Simulation summary

## HfRhPtAu (Pmmm)
LDA results
Debye temperature ΘD from the average sound velocity: 344.7 K

## Nb4Pt (I4/m)
PBEsol results
Debye temperature ΘD from the average sound velocity: 340.8 K

## TiCr5 (C2/m)
HSE06 results
Debye temperature ΘD from the average sound velocity: 506.0 K

## Cu2AuIn (P4/mmm)
HSE06 results
Debye temperature ΘD from the average sound velocity: 242.6 K